DFT results

Task: estimate the DFT (PBEsol) result for Ta at the coincidence interface of Ir(111) with Ta-terminated WC-type TaN(0001) (area per solute 1.02 nm², supercell with 16:13 surface cells, rotation angle 13.9°, in-plane strains in TaN of 2.7% and 2.7%) (remark: the same calculation in r2SCAN missed its lab check; an idealized interface, with no sites tried inside the TaN; the conductor would break within itself first).
Answer: Rice-Wang change in the work of separation per solute atom (negative if embrittling) (solute on the Ir fracture surface) -0.31 eV

Q: What does LAK on r2SCAN geometries give for a Zn atom (bonded to 4 O; 2.59 Å from the defect) at interstitial H (charge +1; as a hydroxyl; nearest metals Ga at 2.4 Å, Ga at 2.5 Å, Zn at 2.6 Å, Zn at 2.7 Å and Ga at 2.9 Å) in In-Ga-Zn oxide (amorphous, 1:3:6 metal atomic ratio) (remark: such values missed their lab check; a learned potential made the glass)?
A: The quadrupole coupling C_Q of ⁶⁷Zn is -15.5 MHz.